First-principles data

anatase TiO2 with 2 Lu for Ti and 1 O vacancy in 8 formula units, lowest arrangement found, stress-free, space group P1, the ideal anatase cell's axes a ≤ b; PBEsol on r²SCAN+rVV10 geometries (remark: not checked against measurements; the anatase cell is probably only metastable; the anatase cell is partly reconstructed); mean Born effective charge Z*_aa of Ti: 5.06 e; average Ti Born charge Z* parallel to b: 4.92 e; average dynamical effective charge of titanium in the c direction: 5.04 e; mean Born effective charge Z*_aa of Lu: 4.21 e; average Lu Born charge Z* parallel to b: 3.78 e; average dynamical effective charge of lutetium in the c direction: 4.30 e